First-principles data

compound; space group; system; method; remark; specific surface energy [J m⁻²]
Mn₃Pt(0001) surface; P6₃/mmc; slab thickness = 4.0 Å; LDA; doubtful; 3.02
Lu2Pd2In; P4/mbm; (100) surface, 11.3 Å film; PBEsol; -; 1.47
germanium dioxide(110) surface; C222₁; slab thickness = 4.4 Å; PBEsol; -; 0.37
SnGeSeTe(010) surface; R3m; slab thickness = 4.2 Å; MACE-MPA-0 (machine-learned potential); -; 0.16